Simulation summary

1. amorphous Ga2O3, Ga atom (with a share of the trapped electrons; neighbours O at 1.84, 1.88 and 1.95 Å; nearest metal Ga at 2.42 Å; 2.97 Å from the defect) at interstitial H (charge -1; as a hydroxyl; nearest metals Ga at 2.4 Å, Ga at 2.5 Å, Ga at 2.8 Å, Ga at 3.0 Å and Ga at 3.0 Å): LAK ΔSCF on r²SCAN geometries (remark: not checked against measurements; a learned potential made the glass; metals trap two of the electrons; includes a lasting rearrangement of the glass; without the cell's charged background, about 0.2 eV higher per unit of positive charge) core-level Ga 2p binding-energy shift (relative to its element's mean in the defect-free film) -0.07 eV
2. amorphous In-Ga-O with In:Ga = 1:5, Ga atom (with a share of the trapped electrons; neighbours O at 1.86, 1.88 and 1.91 Å; nearest metal Ga at 2.38 Å; 1.92 Å from the defect) at an O vacancy holding one H (charge -1; as H on metal; the missing O was bonded to 3 Ga; nearest metals Ga at 1.4 Å, Ga at 1.9 Å, Ga at 2.0 Å, Ga at 3.2 Å and Ga at 3.5 Å): LAK ΔSCF on r²SCAN geometries (remark: not checked against measurements; a learned potential made the glass; metals trap two of the electrons, and in HSE06 such forms are almost never as stable as charge +1; without the cell's charged background, about 0.2 eV higher per unit of positive charge) core-level Ga 2p binding-energy shift (relative to its element's mean in the defect-free film) -0.91 eV
3. amorphous In-Ga-O with In:Ga = 2:1, Ga atom (with a share of the trapped electrons; neighbours O at 1.89, 1.91, 2.08 and 2.08 Å; nearest metal In at 2.66 Å; 1.85 Å from the defect) at an O vacancy (charge 0; the missing O was bonded to 1 In and 2 Ga; nearest metals In at 1.8 Å, Ga at 1.8 Å, Ga at 2.7 Å, Ga at 3.0 Å and In at 3.6 Å): HSE06 ΔSCF on r²SCAN geometries (remark: not checked against measurements; a learned potential made the glass; the structure isn't a minimum in HSE06; it may ionize in a larger cell) core-level Ga 2p binding-energy shift (relative to its element's mean in the defect-free film) -0.63 eV
4. SiO2 on the polar planes of GaN, Ga atom (bonded to 2 N at 1.95 to 1.98 Å and 1 Si at 2.44 Å; 2.3 Å from the defect's centre; 0.3 Å into the GaN from the interface at the Ga face (0001) of GaN) at an N vacancy (charge +1; 1.3 Å into the GaN from the interface at the Ga face (0001) of GaN) in a stack: PBEsol ΔSCF on HSE06 geometries (remark: atoms' shifts narrowly missed their lab check; one small model of the interface; atoms move off their sites) core-level Ga 2p binding-energy shift (relative to the same atom without the defect) 0.90 eV, initial-state part of the Ga 2p shift (relative to the same atom without the defect) 1.20 eV, final-state (screening) part of the Ga 2p shift (relative to the same atom without the defect) -0.30 eV